Calculated properties

According to DFT-r2SCAN, Sc2MgO4 (space group R3m) has a V/N of 11.8 Å³/atom.
At the DD-r2SCANH level, lithium calcium silicate (space group Pmc2_1) shows a computed bandgap energy of 9.07 eV.
At the r2SCAN+rVV10 level, zincblende lithium fluoride shows a mass per unit volume of 2.21 g/cm³, a decomposition energy (negative if stable) of 56 meV per atom and a cohesive energy per atom of 4.40 eV atom⁻¹. In experiments on LiF (Fm-3m), the cohesive energy is 849 kJ/mol (298 K, enthalpy of atomization at 25 C). In experiments on LiF (phase not stated), the density is 2.64 g/cm³ (single crystal, 4 K).
At the DFT-PBEsol level, AlIn5Sr2 (space group P4/mmm) shows a magnetization M of 0.00 μ_B/atom.
According to r2SCAN+rVV10, CdP2 (space group I4122) has an E_f of -0.17 eV atom⁻¹.
According to DFT-r2SCAN, Ni2Po2I (space group R-3m) has a current spin polarisation (positive for majority spin) of 0.0 %.
According to DFT-r2SCAN, wurtzite MgS (space group P63mc) has a high-frequency relative permittivity of 3.76, a lowest optical phonon frequency ω_opt(Γ) of 92 cm^-1, a wavenumber of the highest vibrational mode at the Brillouin zone center with TO–LO splitting of 436 cm^-1 and an average frequency of the IR-active modes of 333 cm^-1. When MgS (rock-salt, Fm-3m) is measured, the electronic permittivity is 5.11.
At the r2SCAN+rVV10 level, Be6Li6K8SiF30 (space group P3) shows a magnetization M of 0.00 μ_B/atom.